PF3 adsorbed on Rh(111) by rev-vdW-DF2 -> shortest P-Rh distance (adsorbate P, surface Rh) 2.14 angstrom, intramolecular F–P bond length of the adsorbed species 1.58 angstrom